Calculated properties

We ran ωB97X-D3(BJ) on the gas-phase oxidative addition RhCl(PF3) + HF → RhHClF(PF3) and found that its reaction entropy at 298 K and 1 bar is -142.5 J/(mol K) and its zero-point contribution to the reaction enthalpy is 4.8 kJ/mol.

When the gas-phase oxidative addition Ru(Me-amd)2(CO) + Si2H6 → Ru(Me-amd)2(SiH3)2(CO) (Me-amd: N,N'-dimethylacetamidinate) is calculated with ωB97X-D3(BJ) (remark: a species has a lower, rearranged form; the bond is only partly broken in the product), the reaction entropy at 298 K and 1 bar is -208.3 J/(mol K) and the zero-point contribution to the reaction enthalpy is 19.3 kJ/mol.